DFT results

BeTe (F-43m) / DFT (r2SCAN) / mean lattice thermal conductivity at 300 K 78.79 W/(m K) / mean lattice thermal conductivity at 300 K with a single isotope of each element 159.1 W/(m K)
Al₂GaP₃ (I4̄m2, #119), -1% biaxial strain in the (001) plane / PET-MAD-S 1.6+D3(BJ) (machine-learned potential) / mean lattice thermal conductivity at 300 K 49.87 W/(m K) / lattice thermal conductivity across the c axis at 300 K 56.16 W/(m K) / mean lattice thermal conductivity at 300 K with a single isotope of each element 51.04 W/(m K)
B₂NP (P4̄m2, #115), +2.4% biaxial strain in the (110) plane / PET-OMat-S (machine-learned potential) / mean lattice thermal conductivity at 300 K 47.47 W/(m K) / lattice thermal conductivity across the c axis at 300 K 51.11 W/(m K) / lattice thermal conductivity along the c axis at 300 K 40.17 W/(m K) / mean lattice thermal conductivity at 300 K with a single isotope of each element 49.41 W/(m K)
stannite SnMgCu₂S₄ / DFT-PBEsol (remark: doubtful) / mean lattice thermal conductivity at 300 K 6.976 W/(m K) / lattice thermal conductivity across the c axis at 300 K 7.252 W/(m K) / lattice thermal conductivity along the c axis at 300 K 6.424 W/(m K) / mean lattice thermal conductivity at 300 K with a single isotope of each element 7.074 W/(m K)
ZnMgO₂ (I4₁/amd, #141), -1.6% uniaxial strain along [001] / PET-MAD-S 1.6 (machine-learned potential) / mean lattice thermal conductivity at 300 K 15.03 W/(m K) / lattice thermal conductivity across the c axis at 300 K 14.66 W/(m K) / lattice thermal conductivity along the c axis at 300 K 15.77 W/(m K) / mean lattice thermal conductivity at 300 K with a single isotope of each element 15.23 W/(m K)
AgLaO₂ (P6₃/mmc, #194) / DFT (r2SCAN) (remark: doubtful: two programs disagree under PBEsol) / mean lattice thermal conductivity at 300 K 10.08 W/(m K) / lattice thermal conductivity across the c axis at 300 K 9.216 W/(m K) / lattice thermal conductivity along the c axis at 300 K 11.79 W/(m K) / mean lattice thermal conductivity at 300 K with a single isotope of each element 10.16 W/(m K)
GaInAsSb (P3m1, #156) / DFT (r2SCAN) (remark: doubtful: two programs disagree under PBEsol) / mean lattice thermal conductivity at 300 K 9.803 W/(m K) / lattice thermal conductivity across the c axis at 300 K 10.26 W/(m K) / lattice thermal conductivity along the c axis at 300 K 8.898 W/(m K) / mean lattice thermal conductivity at 300 K with a single isotope of each element 9.868 W/(m K)
CaMg2P2 (P-3m1) / DFT (r2SCAN) / mean lattice thermal conductivity at 300 K 8.729 W/(m K) / lattice thermal conductivity across the c axis at 300 K 9.158 W/(m K) / lattice thermal conductivity along the c axis at 300 K 7.872 W/(m K) / mean lattice thermal conductivity at 300 K with a single isotope of each element 8.989 W/(m K)